Within HSE06-D3(BJ)//r2SCAN+rVV10, a neutral Te atom on Si's site in clean 2-layer Ge/Si(001)-2×1 (cell cross-section 2.36 nm² parallel to the surface) (remark: r2SCAN+rVV10 missed its lab check; includes a rearrangement of the surface; its electronic state is in doubt; may include the trapping of the dopant's carrier) is found to have an E(layer 3, under a dimer row) − E(layer 9) of -1.34 eV.
Within r2SCAN+rVV10, a neutral Al atom on Si's site in bare Si(001)-(2×1) surface, biaxial strain +3.0% (cell cross-section 2.51 nm² parallel to the surface) (remark: this method missed its lab check; a bare dimer is flat rather than buckled in some state; a structure isn't fully relaxed; includes a rearrangement of the surface; on this stretched face a flat dimer may be lower; the reference has a trapped carrier, so it depends on that one's depth) is found to have an E(layer 3, under a dimer row) − E(layer 9) of -0.82 eV and a fourth-layer segregation energy under a dimer row, referenced to the ninth layer, negative if favourable of -1.16 eV.
Within rev-vdW-DF2//r2SCAN+rVV10, a neutral S atom on Si's site in clean Si(001)-(2×1) surface with P as the topmost atomic layer (cell cross-section 2.36 nm² parallel to the surface) (remark: r2SCAN+rVV10 missed its lab check; may include the trapping of the dopant's carrier) is found to have an E(layer 3, under a dimer row) − E(layer 9) of -0.12 eV, a fourth-layer segregation energy under a dimer row, referenced to the ninth layer, negative if favourable of -0.01 eV and a segregation energy from layer 9 to layer 6, negative if favorable of -0.01 eV.